Computed values

According to PBEsol, Ba2SrHf3O9 in P4/mmm has an E_f of -3.48 eV per atom. According to SevenNet-l3i5 (machine-learned potential), Ni2TlSe2 in I4/mmm has an E_f of -0.28 eV per atom.